Calculated properties

| Compound | Symmetry | Method | Inverse range of the screening [Å⁻¹] |
|---|---|---|---|
| CsK2Sb | Fm-3m | a fit to the RPA's screening (on r²SCAN's bands) | 1.07 |
| Sr8Al12O21Te2 | Pm, #6 | a fit to the RPA's screening (on r²SCAN's bands) | 1.22 |
| GaAs | - | a fit to the RPA's screening (on r²SCAN's bands) | 1.20 |
| TlBiSCl2 | Pnma | a fit to the RPA's screening (on r²SCAN's bands) | 1.19 |
| ZnIBr | P2221 | a fit to the RPA's screening (on r²SCAN's bands) | 1.18 |
| KBi3O6 | R3, #146 | a fit to the RPA's screening (on r²SCAN's bands) | 1.25 |
| Cd2P2Se6 | R-3, #148 | a fit to the RPA's screening (on r²SCAN's bands) | 1.23 |
| TlF | P4/nmm | a fit to the RPA's screening (on r²SCAN's bands) | 1.23 |